Relaxed structures from a DFT study of an adlayer of NH2 on Rh(100)

They can include metastable forms and reference structures, such as a clean host or a free molecule. Learned potentials proposed many of the starting structures, and made any amorphous part.

A slab (H32N16Rh80), relaxed in rev-vdW-DF2 with the first 48 atoms held:
128
Lattice="10.7803 0 0 0 10.7803 0 0 0 22.5" pbc="T T F"
Rh 0 0 6
Rh 2.695 0 6
Rh 5.39 0 6
Rh 8.085 0 6
Rh 0 2.695 6
Rh 2.695 2.695 6
Rh 5.39 2.695 6
Rh 8.085 2.695 6
Rh 0 5.39 6
Rh 2.695 5.39 6
Rh 5.39 5.39 6
Rh 8.085 5.39 6
Rh 0 8.085 6
Rh 2.695 8.085 6
Rh 5.39 8.085 6
Rh 8.085 8.085 6
Rh 1.347 1.347 7.906
Rh 4.043 1.347 7.906
Rh 6.738 1.347 7.906
Rh 9.433 1.347 7.906
Rh 1.347 4.043 7.906
Rh 4.043 4.043 7.906
Rh 6.738 4.043 7.906
Rh 9.433 4.043 7.906
Rh 1.347 6.738 7.906
Rh 4.043 6.738 7.906
Rh 6.738 6.738 7.906
Rh 9.433 6.738 7.906
Rh 1.347 9.433 7.906
Rh 4.043 9.433 7.906
Rh 6.738 9.433 7.906
Rh 9.433 9.433 7.906
Rh 0 0 9.811
Rh 2.695 0 9.811
Rh 5.39 0 9.811
Rh 8.085 0 9.811
Rh 0 2.695 9.811
Rh 2.695 2.695 9.811
Rh 5.39 2.695 9.811
Rh 8.085 2.695 9.811
Rh 0 5.39 9.811
Rh 2.695 5.39 9.811
Rh 5.39 5.39 9.811
Rh 8.085 5.39 9.811
Rh 0 8.085 9.811
Rh 2.695 8.085 9.811
Rh 5.39 8.085 9.811
Rh 8.085 8.085 9.811
Rh 1.345 1.341 11.721
Rh 9.447 1.341 11.714
Rh 4.057 1.363 11.739
Rh 6.737 1.35 11.706
Rh 6.721 4.05 11.714
Rh 9.45 4.046 11.717
Rh 1.335 6.722 11.731
Rh 4.032 6.732 11.724
Rh 6.722 6.74 11.737
Rh 9.431 6.727 11.724
Rh 1.325 9.44 11.7
Rh 6.738 9.443 11.733
Rh 4.063 9.453 11.69
Rh 1.357 4.042 11.782
Rh 4.033 4.063 11.761
Rh 9.433 9.427 11.752
Rh 2.705 8.118 13.472
Rh 5.408 0.018 13.585
Rh 0.009 2.656 13.595
Rh 5.399 2.715 13.601
Rh 8.087 2.697 13.599
Rh 5.371 5.396 13.612
Rh 10.772 5.389 13.621
Rh 0.002 8.049 13.593
Rh 5.366 8.097 13.582
Rh 10.777 10.772 13.61
Rh 8.073 0.009 13.719
Rh 2.711 2.652 13.7
Rh 8.112 5.389 13.688
Rh 8.068 8.079 13.713
Rh 2.663 10.76 13.69
Rh 2.691 5.558 13.842
N 8.143 1.422 15.134
N 2.575 4.04 15.126
N 8.065 3.995 15.116
N 2.636 9.315 15.077
N 2.884 1.292 15.175
N 7.88 6.718 15.161
N 8.123 9.432 15.184
N 5.375 0.012 15.603
H 3.803 1.093 15.619
H 9.038 1.667 15.61
N 10.654 2.622 15.615
N 5.529 2.733 15.639
H 7.186 3.812 15.633
H 1.68 4.046 15.632
N 10.729 5.282 15.646
N 5.517 5.494 15.618
H 6.94 6.424 15.573
N 0.141 8.062 15.592
N 5.117 8.153 15.57
H 1.784 9.086 15.61
N 10.737 10.683 15.639
H 8.878 3.867 15.726
N 2.735 6.545 15.683
H 3.468 9.264 15.676
H 8.997 9.527 15.722
H 7.348 1.598 15.758
H 3.35 4.062 15.798
H 1.906 7.158 15.793
H 4.275 7.573 15.798
H 7.304 9.389 15.798
H 2.145 1.296 15.885
H 5.456 1.744 15.941
H 10.704 3.636 15.898
H 8.604 6.797 15.884
H 10.668 9.025 15.911
H 5.148 9.788 15.856
H 6.321 0.143 15.98
H 4.674 3.132 16.04
H 5.711 4.584 16.05
H 4.656 5.876 16.019
H 0.912 10.678 16.015
H 10.294 0.721 16.064
H 0.685 2.177 16.054
H 9.82 5.517 16.055
H 0.638 5.911 16.062
H 10.317 7.391 16.067
H 5.904 7.745 16.084
H 2.632 5.83 16.419
